Calculated properties

Au₂MoPd₂Te₅ in Cmcm, no. 63 / r²SCAN+rVV10 / magnetic moment per atom: 0.00 μB/atom
O₂Si in C2/m, no. 12 / r²SCAN+U+rVV10 / magnetic moment per atom: 0.00 μB/atom